[HSE06+D3(BJ)] S_O defect near the amorphous HfO2/1L MoS2 interface, interface 2, depth 0.9 Å into a-HfO2, 3 hafnium neighbors (remark: one site in one model; a metastable level; includes a wider rearrangement of the stack; this method missed its lab check): E_t − E_V (+1/0, ML MoS2) = 0.94 eV, depth of the (+1/0) trap level below the conduction band edge of monolayer MoS2 = 1.18 eV, ε(+1/0) − E_VBM, a-HfO2 = 1.85 eV, trap level (+1/0) below E_C of a-HfO2 = 3.70 eV
[harmonic transition-state theory on rev-vdW-DF2] decomposition of surface-bound MoO2I2 to surface-bound MoO2I and I on Mo(110) with 10.7 coadsorbed CO per nm², supercell area of 1.12 nm² (remark: this method missed its lab check on clean surfaces' barriers; the barrier may be too high, as the path starts above the reactants' lowest state; the saddle has no imaginary mode on a rigid slab; the layer rearranges into a higher form than its reference, and a lower one may exist; may be too fast, as any rise to the separated fragments isn't counted): decadic logarithm of the reactive sticking coefficient at 300 °C in the absence of blocking by the layer = -3.9
[rev-vdW-DF2] reaction Ru(Me-amd)2(CO)2* → Ru(Me-amd)(CO)2* + Me-amd* on Ru(0001) precovered with 5.0 O per nm², 1.59 nm² cell, Me-amd: N,N'-dimethylacetamidinate (remark: this method missed its lab check on clean surfaces' barriers; the clean surface was searched harder than the layer): ΔE_TS relative to the clean surface (gas-phase reference for both) = 1.05 eV
[r²SCAN+rVV10] clean (10-10)-oriented AlN surface, surface Al atom (bonded to 3 N, and to C of the adsorbate; level with the adsorbate-free surface's top heavy atom) beside intact adsorbed hexafluorobutadiene, areal coverage of 1.08 per square nanometer (remark: at best metastable, as a reacted form is lower): minimum bond distance r_min(Al–N) = 1.84 Å, maximum Al–N bond length = 1.97 Å, Al–C(ads) bond length = 2.07 Å
[r²SCAN molecular dynamics] HBr-modified a-InGaZnO4 (3.4 HBr per nm² added to the bare surface), recoil ejection of Br from the surface, PKA: outermost Br with 1 Br–In bond to the surface, E_PKA = 4.614 eV, direction: outward normal, cell: 1.16 nm², temperature: 0 K, one trajectory (remark: the fragment may still share charge with the slab where its flight was stopped; a learned potential made the glass): local magnetic moment in the atomic spheres of the Br at 155.8 fs = 0.29 μ_B
[PBEsol ΔSCF on r²SCAN geometries] m-HfO2(010) between Mo(110) electrodes, O atom (bonded to 2 Hf at 2.08 to 2.10 Å and 2 Mo at 2.15 to 2.23 Å; 2.9 Å from the defect's centre; 1.8 Å into the monoclinic HfO2(010) from the electrode's outer plane) at N on O's site (1.4 Å outside the electrode's outer plane) in a stack (remark: atoms' shifts narrowly missed their lab check; one small model of the interface; the oxide's binding energies are probably too high): O 1s core-electron binding energy (CEBE) from the Fermi level, with one-line calibration to experiment = 531.08 eV
[HSE06 hybrid DFT] diamond cubic Si (Fd-3m), Ge on Si's site next to interstitial C, net spin 1 μB at charge +1 and 0 μB at charge 0 (remark: such values missed their lab check): relaxation energy in charge state +1, from the equilibrium geometry of charge state 0 = 0.10 eV, HR factor, q = +1, starting at the q = 0 geometry = 3.2, ħω_eff, charge state q = +1, along the +1/0 configuration coordinate = 32 meV, relaxation energy in charge state 0, from the equilibrium geometry of charge state +1 = 0.11 eV, HR factor, q = 0, starting at the q = +1 geometry = 3.2, ħω_eff, charge state q = 0, along the +1/0 configuration coordinate = 34 meV
[ωB97M-V//ωB97X-D3(BJ)] gas-phase dissociative electron attachment e⁻ + GaMe2(hmds) → GaMe(hmds)⁻ + CH3, hmds: bis(trimethylsilyl)amido (remark: not checked against measurements): thermodynamic energy threshold E_thr at 0 K = 1.63 eV
[DD-PBE0 on HSE06 geometries] tetragonal SrTiO3 (I4/mcm, No. 140), point defect Os(Ti), charge 0, spin 1, about C1 symmetry, nucleus: O with 1 Ti at 1.89 Å, 1 Os at 2.00 Å and 2 Sr at 2.69 to 2.70 Å, 2.0 Å from the atom with the most spin (remark: some of the distortion may be the host's own): isotropic part of the ¹⁷O hyperfine tensor = 0.06 MHz, ¹⁷O dipolar hyperfine coupling T (A∥ = a_iso + 2T) = -2.73 MHz, C_Q(¹⁷O) = -3.53 MHz, net unpaired spin inside the atomic Voronoi polyhedron = 0.048 electrons
[r2SCAN meta-GGA] Cu (Fm-3m, No. 225), Mn-F complex formed by replacing two Cu atoms with one Mn and one F, 108-atom host supercell: pair separation r(Mn–F) for the most stable structure identified = 2.01 Å
[r²SCAN on HSE06 geometries] wurtzite ZnO (P63mc), Al on Zn's site next to Cu on Zn's site, charge +1, spin 1/2, about Cs symmetry, nucleus: O with 1 Cu at 1.93 Å and 3 Zn at 1.97 to 1.99 Å, 1.93 Å from the atom with the most spin, mean of 2 alike: C_Q(¹⁷O) = -1.25 MHz, net unpaired spin inside the atomic Voronoi polyhedron = 0.073 electrons
[DD-r²SCAN + one-dimensional multiphonon theory with HSE06 coupling] monoclinic ZrO2 (P21/c), Se on O's site, on the O site with 3 Zr neighbours at a mean 2.09 Å, net spin 0 μB at charge +2 and 1 μB at charge +1, in a metastable form at charge +2 (remark: it has rearranged away from the named sites; one charge is never the lowest (negative U); the host also self-traps holes; depends on where the coupling is taken; such values missed their lab check badly, and real capture can be far faster): hole trapping cross-section at 300 K, direct multiphonon mechanism, trap charge +1 before capture = 2.7e-19 cm²